First-principles data

With r2SCAN, we obtain for an H atom (neighbours Ga at 1.62 Å (which has 3 O), In at 2.21 Å (5 O); nearest O at 2.58 and 2.96 Å) at an O vacancy holding two H (charge +2; as one H on metal and a hydroxyl; the missing O was bonded to 2 In and 1 Ga; nearest metals Ga at 1.8 Å, In at 2.1 Å, In at 3.0 Å, Ga at 3.7 Å and Ga at 3.7 Å) in amorphous-phase InGaZnO4 (remark: such values missed their lab check, which had only other elements; a learned potential made the glass) a quadrupole coupling C_Q of ²H of 0.059 MHz and a field-gradient asymmetry η of 0.35.
Calculations on an H atom (of a hydroxyl; nearest O at 0.981 and 2.03 Å; its O has In at 2.20 Å (which has 5 O), In at 2.23 Å (6 O), Zn at 2.31 Å (3 O)) at interstitial H (charge -1; as a hydroxyl; nearest metals Zn at 2.6 Å, In at 2.6 Å, In at 2.7 Å, Ga at 2.8 Å and Ga at 3.1 Å) in amorphous oxide with a metal composition of In:Ga:Zn = 4:2:3 with r2SCAN (remark: such values missed their lab check, which had only other elements; a learned potential made the glass; it may ionize in a larger cell; metals trap two of the electrons, and in HSE06 such forms are almost never as stable as charge +1) yield a quadrupole coupling C_Q of ²H of 0.252 MHz and a field-gradient asymmetry η of 0.04.
With LAK on r2SCAN geometries, we obtain for an H atom (neighbours In at 1.85 Å (which has 4 O), Zn at 1.86 Å (4 O); nearest O at 2.72 and 2.80 Å) at an O vacancy holding two H (charge +2; as one H on metal and a hydroxyl; the missing O was bonded to 2 In and 1 Zn; nearest metals Zn at 1.9 Å, In at 2.0 Å, In at 2.3 Å, In at 3.2 Å and In at 3.4 Å) in amorphous In-Zn oxide (In:Zn = 1:1) (remark: such values missed their lab check, which had only other elements; a learned potential made the glass) a quadrupole coupling C_Q of ²H of 0.051 MHz and a field-gradient asymmetry η of 0.48.
Calculations on an H atom (of a hydroxyl; nearest O at 1.014 and 1.56 Å; its O has Ga at 1.90 Å (which has 4 O), Ga at 1.91 Å (5 O)) at an O vacancy holding two H (charge +2; as one H on metal and a hydroxyl; the missing O was bonded to 4 Ga; nearest metals Ga at 1.8 Å, Ga at 2.1 Å, Ga at 2.2 Å, Ga at 2.4 Å and Ga at 3.3 Å) in amorphous-phase Ga2O3 with HSE06 on r2SCAN geometries (remark: such values missed their lab check, which had only other elements; a learned potential made the glass) yield a quadrupole coupling C_Q of ²H of 0.157 MHz and a field-gradient asymmetry η of 0.13.
Calculations on an H atom (neighbours Ga at 1.65 Å (which has 4 O), Zn at 2.05 Å (4 O); nearest O at 2.65 and 2.68 Å) at interstitial H (charge -1; as H on metal; nearest metals Ga at 1.6 Å, Zn at 2.0 Å, Ga at 2.6 Å, Ga at 2.9 Å and Ga at 3.0 Å) in amorphous oxide with a metal composition of In:Ga:Zn = 1:3:2 with r2SCAN (remark: such values missed their lab check, which had only other elements; a learned potential made the glass; usually not the lowest form at this charge) yield a quadrupole coupling C_Q of ²H of 0.053 MHz and a field-gradient asymmetry η of 0.14.
Calculations on an H atom (neighbours In at 1.98 Å (which has 4 O), Ga at 2.11 Å (4 O), In at 2.17 Å (6 O); nearest O at 2.36 and 2.41 Å) at interstitial H (charge -1; as H on metal; nearest metals In at 2.0 Å, Ga at 2.1 Å, In at 2.2 Å, Ga at 2.6 Å and Ga at 3.0 Å) in amorphous In-Ga-Zn oxide (In:Ga:Zn = 2:2:1) with LAK on r2SCAN geometries (remark: such values missed their lab check, which had only other elements; a learned potential made the glass; usually not the lowest form at this charge; the sign means little, as η is near 1) yield a quadrupole coupling C_Q of ²H of 0.014 MHz and a field-gradient asymmetry η of 0.91.
Calculations on an H atom (of a hydroxyl; nearest O at 0.989 and 1.84 Å; its O has In at 2.14 Å (which has 5 O), In at 2.25 Å (6 O)) at interstitial H (charge +1; as a hydroxyl; nearest metals In at 2.7 Å, In at 2.7 Å, In at 2.8 Å, In at 3.1 Å and In at 3.3 Å) in amorphous-phase In2O3 with HSE06 on r2SCAN geometries (remark: such values missed their lab check, which had only other elements; a learned potential made the glass; includes a lasting rearrangement of the glass) yield a quadrupole coupling C_Q of ²H of 0.224 MHz and a field-gradient asymmetry η of 0.03.
With r2SCAN, we obtain for an H atom (neighbours Zn at 1.67 Å (which has 4 O), Zn at 1.79 Å (4 O), Zn at 2.04 Å (4 O); nearest O at 2.36 and 2.39 Å) at an O vacancy holding one H (charge -1; as H on metal; the missing O was bonded to 1 In and 3 Zn; nearest metals Ga at 1.5 Å, In at 1.8 Å, Zn at 2.5 Å, Zn at 2.6 Å and Zn at 3.3 Å) in amorphous In-Ga-Zn oxide (In:Ga:Zn = 1:1:4) (remark: such values missed their lab check, which had only other elements; a learned potential made the glass; metals trap two of the electrons, and in HSE06 such forms are almost never as stable as charge +1) a quadrupole coupling C_Q of ²H of 0.052 MHz and a field-gradient asymmetry η of 0.34.
With r2SCAN, we obtain for an H atom (of a hydroxyl; nearest O at 0.964 and 2.61 Å; its O has Zn at 1.92 Å (which has 4 O), Zn at 1.99 Å (5 O)) at interstitial H (charge +1; as a hydroxyl; nearest metals Zn at 2.4 Å, Zn at 2.5 Å, Zn at 2.7 Å, Ga at 3.1 Å and Ga at 3.1 Å) in amorphous oxide with a metal composition of In:Ga:Zn = 1:2:1 (remark: such values missed their lab check, which had only other elements; a learned potential made the glass) a quadrupole coupling C_Q of ²H of 0.310 MHz and a field-gradient asymmetry η of 0.07.
With LAK on r2SCAN geometries, we obtain for an H atom (neighbours Ga at 1.79 Å (which has 4 O), Ga at 1.79 Å (4 O); nearest O at 2.49 and 2.50 Å) at an O vacancy holding one H (charge +1; as H on metal; the missing O was bonded to 3 Ga; nearest metals Ga at 1.8 Å, Ga at 2.0 Å, Ga at 2.3 Å, Zn at 3.2 Å and Ga at 3.3 Å) in amorphous Ga-Zn oxide (Ga:Zn = 2:1) (remark: such values missed their lab check, which had only other elements; a learned potential made the glass) a quadrupole coupling C_Q of ²H of 0.055 MHz and a field-gradient asymmetry η of 0.27.
With LAK on r2SCAN geometries, we obtain for an H atom (of a hydroxyl; nearest O at 0.991 and 1.62 Å; its O has Zn at 1.93 Å (which has 4 O), Ga at 1.99 Å (5 O)) at interstitial H (charge -1; as a hydroxyl; nearest metals Zn at 2.3 Å, Zn at 2.3 Å, Ga at 2.5 Å, Ga at 2.8 Å and In at 3.0 Å) in amorphous oxide with a metal composition of In:Ga:Zn = 1:1:2 (remark: such values missed their lab check, which had only other elements; a learned potential made the glass; metals trap two of the electrons, and in HSE06 such forms are almost never as stable as charge +1) a quadrupole coupling C_Q of ²H of 0.205 MHz and a field-gradient asymmetry η of 0.05.
Calculations on an H atom (neighbours In at 1.86 Å (which has 5 O), In at 2.16 Å (6 O), In at 2.45 Å (6 O); nearest O at 2.40 and 2.44 Å) at interstitial H (charge -1; as H on metal; nearest metals In at 1.9 Å, In at 2.2 Å, In at 2.5 Å, In at 2.6 Å and Zn at 3.2 Å) in amorphous oxide with a metal composition of In:Ga:Zn = 4:1:1 with r2SCAN (remark: such values missed their lab check, which had only other elements; a learned potential made the glass; usually not the lowest form at this charge; includes a lasting rearrangement of the glass) yield a quadrupole coupling C_Q of ²H of 0.037 MHz and a field-gradient asymmetry η of 0.48.